{"formula": "EuK₃O₈V₂", "sg": "#11", "xc": "DFT (r2SCAN)", "electron density-of-states effective mass [m0]": 8.3, "N_c at 300 K [cm^-3]": 6e+20, "energy difference from the first conduction band to the next with the same spin [eV]": 0.00, "energy separation to the opposite-spin conduction band minimum [eV]": 3.24, "hole mass [m0]": 13, "hole density-of-states effective mass [m0]": 6.4}
{"formula": "AlCu₃Sc₄", "sg": "#123", "xc": "DFT (r2SCAN)", "Re(ε) at 633 nm": -0.17, "optical dielectric constant (imaginary part, 633 nm)": 11}